Calculated properties

(2×1)-reconstructed Si(100) surface with each dimer atom capped by a single H, etch step (*Si)2(*SiH)Si• + IF5(g) → (*Si)2(*SiH)SiF + IF4(g) (the dangling bond taking F from IF5), cell area 1.18 nm² by transition-state theory on RPBE//r²SCAN+rVV10 (remark: r2SCAN+rVV10 missed its lab check on barriers; semilocal DFT tends to lower or remove radicals' barriers) -> log10 of the rate of crossing the barrier in s⁻¹ (from the gas at 1 Torr, per free site, 25 °C) 1.1, log10 of the rate of crossing the barrier in s⁻¹ (from the gas at 1 Torr, per free site, 250 °C) 1.6, log10 of the rate of crossing the barrier in s⁻¹ (from the gas at 1 Torr, per free site, 600 °C) 2.1